Calculated properties

Task: estimate the PBEsol result for orthorhombic CsLaSi<sub>4</sub> in C222<sub>1</sub>.
Answer: density of states within about 0.4 eV of the Fermi level 0.331 states/eV per atom

Q: What does PBEsol give for WC-type TaC?
A: The density of states within about 0.4 eV of the Fermi level is 0.737 states/eV per atom and the highest zone-centre vibration of the computed cell is 530.5 cm⁻¹.

Task: estimate the r2SCAN result for hexagonal NbVN<sub>2</sub> in P-6.
Answer: density of states within about 0.4 eV of the Fermi level 0.214 states/eV per atom

Q: What does PBE+D3(BJ) give for a neutral sulfur-on-titanium antisite in 1T-TiS<sub>2</sub> (27-site supercell) (remark: doubtful)?
A: The density of states within about 0.4 eV of the Fermi level is 0.189 states/eV per atom.

Q: What does optB88-vdW give for Hf2ZrSTe3Se2 in Cm?
A: The density of states within about 0.4 eV of the Fermi level is 0.200 states/eV per atom.

Q: What does PBEsol give for gallium incorporated on the aluminum sublattice (next to 9 Al and 2 Ru) in orthorhombic RuCuAl<sub>12</sub> in Amm2 (on 1 of 48 sublattice sites)?
A: The density of states within about 0.4 eV of the Fermi level is 0.418 states/eV per atom.

Q: What does WC give for a 2D form of NbS<sub>2</sub> (remark: doubtful)?
A: The density of states within about 0.4 eV of the Fermi level is 0.677 states/eV per atom.

Task: estimate the PBEsol result for a neutral C interstitial in Ti6CN5 in P-1 (24-atom cell).
Answer: density of states within about 0.4 eV of the Fermi level 0.382 states/eV per atom

Task: estimate the LDA result for a neutral oxygen monovacancy in rutile MnO<sub>2</sub> (24-site supercell).
Answer: density of states within about 0.4 eV of the Fermi level 0.419 states/eV per atom, spin polarisation near the Fermi level -4.20 %, net spin moment of the cell 0.164 μB and largest spin moment on one atom 2.809 μB

Q: What does SCAN give for orthorhombic Sn<sub>2</sub>PbSi in Pmm2?
A: The density of states within about 0.4 eV of the Fermi level is 0.145 states/eV per atom.

Q: What does RPBE give for cubic FeCo<sub>2</sub>O<sub>4</sub> in Fd-3m?
A: The density of states within about 0.4 eV of the Fermi level is 0.472 states/eV per atom, the spin polarisation near the Fermi level is -85.34 % and the largest spin moment on one atom is 3.417 μB.

Task: estimate the r2SCAN result for a neutral O interstitial in tetragonal WSi2 in I4/mmm (under +1% of biaxial strain in the (001) plane, 27-atom cell).
Answer: density of states within about 0.4 eV of the Fermi level 0.160 states/eV per atom